At the r²SCAN level, Zr at the fcc Cu Σ17(410)[001] symmetric tilt grain boundary (replacing copper 2.2 Å from the grain-boundary plane, one solute atom for every 0.79 nm²) (remark: this method missed its lab check) shows a segregation energy relative to a substitutional site in bulk Cu (negative = favorable segregation) of -0.34 eV.